Calculated properties

We ran DFT-HSE06 on Cu$_2$InAlS$_4$ (copper indium aluminum sulfide) [I$\bar{4}$2m, #121] and found that its net moment is 0.00 μB per atom. When Ag$_2$Se (silver selenide) [Pbcm, #57] is calculated with r2SCAN+D4, the net moment is 0.00 μB per atom. When As1 Be2 Eu2 P1 [P$\bar{6}$m2, #187] is calculated with DFT-r2SCAN, the net moment is 2.49 μB per atom. When RbNaCdTe2 [Cccm] is calculated with HSEsol, the net moment is 0.00 μB per atom.